Calculated properties

## amorphous In-Ga mixed oxide with a molar In-to-Ga ratio of 1:2, In atom (bonded to 5 O; 3.28 Å from the defect) at an O vacancy holding two H (charge +2; as one H on metal and a hydroxyl; the missing O was bonded to 2 Ga; nearest metals Ga at 1.8 Å, Ga at 2.0 Å, Ga at 2.7 Å, In at 3.3 Å and In at 3.5 Å)
r2SCAN results
remark: such values missed their lab check, which had only other elements; a learned potential made the glass
¹¹⁵In C_Q: 263 MHz
EFG asymmetry parameter η: 0.72

## amorphous In-Zn mixed oxide with a molar In-to-Zn ratio of 5:1, In atom (bonded to 6 O; 2.62 Å from the defect) at interstitial H (charge +1; as a hydroxyl; nearest metals In at 2.6 Å, In at 2.6 Å, In at 2.6 Å, In at 2.8 Å and Zn at 2.8 Å)
LAK on r2SCAN geometries results
remark: such values missed their lab check, which had only other elements; a learned potential made the glass; includes a lasting rearrangement of the glass
¹¹⁵In C_Q: -180 MHz

## amorphous In-Ga-Zn oxide (In:Ga:Zn = 4:1:1), In atom (bonded to 4 O and 1 H; to 5 O without the defect; 2.14 Å from the defect) at an O vacancy holding two H (charge +2; as one H on metal and a hydroxyl; the missing O was bonded to 3 In; nearest metals In at 2.1 Å, In at 2.1 Å, In at 2.2 Å, In at 3.0 Å and In at 3.5 Å)
LAK on r2SCAN geometries results
remark: such values missed their lab check, which had only other elements; a learned potential made the glass; the structure isn't a minimum in HSE06
¹¹⁵In C_Q: 400 MHz

## amorphous In-Ga mixed oxide with a molar In-to-Ga ratio of 1:1, In atom (bonded to 5 O at 2.05 to 2.38 Å), sample 6, generated by quenching, no defect introduced
r2SCAN results
remark: such values missed their lab check, which had only other elements; a learned potential made the glass
¹¹⁵In C_Q: -86 MHz
EFG asymmetry parameter η: 0.75

## amorphous In-Ga mixed oxide with a molar In-to-Ga ratio of 2:1, In atom (bonded to 6 O; 3.60 Å from the defect) at an O vacancy with one H 4.3 Å away (charge -1; as H on metal; the missing O was bonded to 2 In and 1 Ga; the metals nearest to the vacant site are In at 1.8 Å, In at 2.0 Å, In at 2.2 Å, In at 2.3 Å and In at 3.8 Å)
HSE06 on r2SCAN geometries results
remark: such values missed their lab check, which had only other elements; a learned potential made the glass; it may ionize in a larger cell; metals trap two of the electrons, and in HSE06 such forms are almost never as stable as charge +1
¹¹⁵In C_Q: -47 MHz

## InGaZnO4 with an amorphous structure, In atom (bonded to 5 O; 3.91 Å from the defect) at an O vacancy holding one H (charge -1; as H on metal; the missing O was bonded to 3 In and 1 Zn; nearest metals In at 1.7 Å, Zn at 1.7 Å, In at 2.1 Å, In at 2.5 Å and Ga at 3.6 Å)
LAK on r2SCAN geometries results
remark: such values missed their lab check, which had only other elements; a learned potential made the glass; it may ionize in a larger cell; metals trap two of the electrons, and in HSE06 such forms are almost never as stable as charge +1
¹¹⁵In C_Q: 274 MHz

## amorphous In-Ga mixed oxide with a molar In-to-Ga ratio of 3:1, In atom (bonded to 6 O; to 7 O without the defect; 2.58 Å from the defect) at interstitial H (charge +1; as a hydroxyl; nearest metals Ga at 2.5 Å, In at 2.5 Å, In at 2.6 Å, In at 2.6 Å and In at 3.1 Å)
HSE06 on r2SCAN geometries results
remark: such values missed their lab check, which had only other elements; a learned potential made the glass
¹¹⁵In C_Q: 182 MHz

## amorphous mixed oxide of indium, gallium and zinc in the atomic proportions 2:1:1, In atom (with a share of the trapped electrons; neighbours O at 2.11, 2.16, 2.27 and 2.48 Å; nearest metal In at 2.82 Å; 3.01 Å from the defect) at an O vacancy (charge 0; the missing O was bonded to 2 In, 1 Ga and 1 Zn; nearest metals Ga at 2.2 Å, Zn at 2.2 Å, In at 2.3 Å, In at 2.6 Å and In at 3.0 Å)
r2SCAN results
remark: such values missed their lab check, which had only other elements; a learned potential made the glass; includes a lasting rearrangement of the glass
¹¹⁵In C_Q: -366 MHz
EFG asymmetry parameter η: 0.65

## In2O3 with an amorphous structure, In atom (bonded to 6 O; 3.95 Å from the defect) at an O vacancy holding two H (charge 0; as two H on metals; the missing O was bonded to 4 In; nearest metals In at 2.1 Å, In at 2.2 Å, In at 2.4 Å, In at 2.9 Å and In at 3.9 Å)
LAK on r2SCAN geometries results
remark: such values missed their lab check, which had only other elements; a learned potential made the glass
¹¹⁵In C_Q: -151 MHz

## amorphous In-Ga-Zn oxide (In:Ga:Zn = 2:3:1), In atom (bonded to 5 O; 3.14 Å from the defect) at interstitial H (charge -1; as a hydroxyl; nearest metals Ga at 2.4 Å, Ga at 2.8 Å, Zn at 2.8 Å, In at 2.9 Å and In at 3.1 Å)
LAK on r2SCAN geometries results
remark: such values missed their lab check, which had only other elements; a learned potential made the glass; it may ionize in a larger cell; metals trap two of the electrons, and in HSE06 such forms are almost never as stable as charge +1; includes a lasting rearrangement of the glass
¹¹⁵In C_Q: 127 MHz

## amorphous mixed oxide of indium, gallium and zinc in the atomic proportions 3:1:1, In atom (bonded to 5 O at 2.06 to 2.22 Å), sample 7, generated by quenching, no defect introduced
r2SCAN results
remark: such values missed their lab check, which had only other elements; a learned potential made the glass
¹¹⁵In C_Q: 292 MHz
EFG asymmetry parameter η: 0.60

## amorphous In-Zn mixed oxide with a molar In-to-Zn ratio of 1:3, In atom (bonded to 5 O; 3.63 Å from the defect) at an O vacancy with one H 3.2 Å away (charge -1; as H on metal; the missing O was bonded to 4 Zn; the metals nearest to the vacant site are Zn at 1.5 Å, Zn at 1.6 Å, Zn at 2.0 Å, Zn at 2.7 Å and Zn at 3.2 Å)
HSE06 on r2SCAN geometries results
remark: such values missed their lab check, which had only other elements; a learned potential made the glass; it may ionize in a larger cell; metals trap two of the electrons, and in HSE06 such forms are almost never as stable as charge +1
¹¹⁵In C_Q: -196 MHz